## Y3AlC in Pm-3m
SCAN+rVV10 results
calculated E_LUMO − E_HOMO: 0.000 eV

## BeHg2Te3 in P3m1, Ag substituting for Hg (site 2 of 4), 25% Ag
DFT (PBEsol) results
calculated E_LUMO − E_HOMO: 0.000 eV